hexagonal La2O3, O_i-Ge_La complex, charge +2, spin 1/2, about C1 symmetry, nucleus: La with 7 O at 2.34 to 2.81 Å, 4.78 Å from the atom with the most spin by DD-PBE0 on HSE06 geometries (remark: the isotropic part lacks core polarization) -> isotropic part of the ¹³⁹La hyperfine tensor 7.28 MHz, lanthanum-139 axial hyperfine parameter b (with A∥ = a + 2b) 1.44 MHz